Simulation summary

Q: What does strained cells' stresses (r2SCAN+rVV10) give for BiIrSe (space group P2₁3)?
A: The P-wave modulus (AMSET input) is 239 GPa.

Q: What does Boltzmann equation in r2SCAN give for BiInS₂ (space group P2₁/m) (remark: without scattering by electrons)?
A: The anisotropy factor κ_lat(max)/κ_lat(min) at T = 300 K from the BTE with the r2SCAN meta-GGA is 1.58, the κ_lat along the lowest-conductivity axis (T = 300 K, BTE, r²SCAN) is 1.60 W m⁻¹ K⁻¹ and the average lattice thermal conductivity at 300 K from the Boltzmann transport equation with r2SCAN is 1.95 W m⁻¹ K⁻¹.

Q: What does DFT (r2SCAN) give for La₂In₃Sn₃ (space group Pmmm)?
A: The bulk modulus is 57 GPa.

Q: What does r2SCAN+rVV10 give for CaAc₂Ge₂ (space group P4/mbm)?
A: The volumetric mass density is 6.98 g/cm³, the ΔE vs. competing phases is -14 meV atom⁻¹, the cohesive energy is 4.45 eV/atom and the DOS(EF) is 0.25 per eV per atom.

Q: What does Boltzmann equation in r2SCAN+U give for BaSr₂Y₂Cu₂PtO₁₀ (space group Cm)?
A: The wave-like tunneling fraction of the lattice thermal conductivity at 300 K from the Boltzmann transport equation with r2SCAN+U is 21.32 % and the mean fractional linewidth ⟨Γ/ω⟩ at T = 300 K from the r2SCAN+U phonon Boltzmann equation is 3.47 %.

Q: What does hybrid DFT (HSE06) give for CsAgZrTe3 (space group Cmcm)?
A: The calculated minimum direct energy gap is 0.25 eV.

Q: What does DFT (r2SCAN) give for CuCdGaS₃ (space group Cm)?
A: The lattice contribution to the thermal conductivity at 300 K, maximized over direction (Boltzmann equation, r2SCAN functional) is 7.25 W m⁻¹ K⁻¹.

Task: estimate the DFT (r2SCAN) result for GdRu₃B₂(21-30) surface (space group P6/mmm).
Answer: WF 3.5 eV

Q: What does r2SCAN+rVV10 give for LiBa₂In₇(113) surface (space group P-4m2)?
A: The surface energy per unit area is 0.8 J/m2.

Q: What does DFT (r2SCAN) give for Mg₃TaIr₄ (space group P4/mmm)?
A: The cell volume per atom is 15 Å³ per atom.

Task: estimate the DFT (r2SCAN) result for Li₂CdSnTe₄ (space group I-4).
Answer: lattice thermal conductivity along the a axis at 300 K from the Boltzmann transport equation with r2SCAN 2.95 W m⁻¹ K⁻¹, lattice thermal cond. κ_latt ∥ b (T = 300 K, r2SCAN, Boltzmann eq.) 2.95 W m⁻¹ K⁻¹, lattice thermal conductivity along the c axis at 300 K (BTE, r2SCAN) 3.47 W m⁻¹ K⁻¹, phonon mean free path at 50% cumulative lattice thermal conductivity at 300 K (BTE, r2SCAN) 115.8 nm, average LTC at 300 K excluding isotope scattering, from r2SCAN Boltzmann transport calculations 3.17 W m⁻¹ K⁻¹ and four-phonon (4ph) share of scattering among the phonons responsible for heat transport at 300 K from the Peierls–Boltzmann equation in r2SCAN 21.2 %

Q: What does DFT (r2SCAN) give for BiPtS (space group P2₁3)?
A: The shear elastic modulus is 36 GPa and the Young's modulus E is 97 GPa.